Calculated properties

| formula | symmetry | system | functional | remark | result |
|---|---|---|---|---|---|
| intermetallic W4Cr5(110) | I4/mmm, no. 139 | slab thickness = 12.6 Å | HSE06 | - | N(E) within ~0.2 eV of EF 0.523 states/eV per atom |
| intermetallic MnPt3Cu(001) | Cmcm, no. 63 | slab thickness = 5.8 Å | r2SCAN | not the ground state | N(E) within ~0.2 eV of EF 0.728 states/eV per atom; spin polarization near the Fermi level 10.41 %; maximum atom-resolved spin moment 4.358 Bohr magnetons |
| Ir3PtAl4 | P4/mmm | (110) surface, 6.2 Å film | HSE06 | - | N(E) within ~0.2 eV of EF 0.448 states/eV per atom |
| intermetallic TiTaNbRh(110) | P4mm, no. 99 | slab thickness = 9.0 Å | PBEsol | - | N(E) within ~0.2 eV of EF 1.122 states/eV per atom |
| IrNiCuAl | F-43m | (110) surface, 6.2 Å film | HSE06 | - | N(E) within ~0.2 eV of EF 0.484 states/eV per atom |
| intermetallic Sc5Bi | Cmmm, no. 65 | - | GAM | - | N(E) within ~0.2 eV of EF 1.655 states/eV per atom |
| intermetallic Ni4Cu3Al(100) | I4/mmm, no. 139 | slab thickness = 9.0 Å | HSE06 | - | N(E) within ~0.2 eV of EF 0.343 states/eV per atom |
| Mg5Sb (magnesium antimonide) | Cmmm, no. 65 | (100) face, slab thickness = 8.9 Å | LDA | doubtful: the k-mesh, or the interpolation on it, may be too coarse | N(E) within ~0.2 eV of EF 0.425 states/eV per atom |